DFT results

At the DFT (r2SCAN) level, NaTlF₄ (#152) shows a volume of 13.2 Å³/atom.
At the DFT (r2SCAN) level, HfCuAu (#123) shows a volume of 16.7 Å³/atom.
At the r²SCAN+U level, CoGeAsO₆ (#15) shows a volume of 9.6 Å³/atom.
At the DFT (r2SCAN) level, Cu₅AgAu₂ (#55) shows a volume of 13.8 Å³/atom.
At the r²SCAN+rVV10 level, LaAtBr2 (P21/m) shows a volume of 34.0 Å³/atom.
According to DFT (r2SCAN), Mn2FeIr9 (P4/mmm) has a volume of 13.9 Å³/atom.
At the DFT (r2SCAN) level, ZrNiGeAs (#129) shows a volume of 16.1 Å³/atom.
According to DFT (r2SCAN), YSn₅ (#59) has a volume of 26.4 Å³/atom.